Simulation summary

tetragonal Ti3Co2Cu2 (I4/mmm), under 12 GPa / DFT (PBEsol) / volume change: -6.321 %
tetragonal Mn2Fe5Zn (I4/mmm) / HSE12 (remark: doubtful: it relaxed to a cell whose proportions differ from the given one's by over 8%) / mean atomic volume: 14 A^3/atom
monoclinic HfWO5 (C2/m), +1% [001] uniaxial strain / r2SCAN meta-GGA / orientationally averaged effective hole mass (harmonic average): 2.119 m₀ / E_strained − E_unstrained: 0.643 meV per atom / σ_uniaxial (tensile > 0): 1.507 GPa
monoclinic Ir2Pt2Cu3 (C2/m) / DFT (PBEsol) / Debye temperature ΘD from the average sound velocity: 323.9 K
Ti4WMn5 (P4/mmm) / DFT (PBEsol) / density of states within about 0.2 eV of the Fermi energy: 0.914 states/eV per atom / spin polarization around the Fermi energy: -22.85 % / maximum local spin moment: 0.794 μB
tetragonal Ga2S2Te (I4_1md) / DFT (PBEsol) / average electron effective mass: 0.37 m₀
monoclinic Ba2Y2O5 (C2/m) / DFT-LDA (remark: doubtful: it includes the strain energy of another functional's geometry) / formation energy per atom: -3.4 eV/atom
ZrIrSi (P21/m) / DFT (PBEsol) / mean atomic volume: 16 A^3/atom
monoclinic iron(III) niobate (P2/c) / DFT (PBEsol) / net magnetization: 0.8 μB/atom
Ag9Al5In (R3) / BEEF-vdW (remark: doubtful) / density of states within about 0.4 eV of the Fermi energy: 0.266 states/eV per atom
tetragonal LaCdIn5 (P4/mmm) / DFT (PBEsol) / Poisson's ratio from the Hill-averaged bulk and shear moduli: 0.325 / polycrystalline P-wave velocity: 3.279 km s⁻¹ / speed of sound (shear waves, polycrystal): 1.669 km s⁻¹ / Debye temperature ΘD from the average sound velocity: 187.6 K
CdMgSeTe (R3m) / PBE0 / mean atomic volume: 31 A^3/atom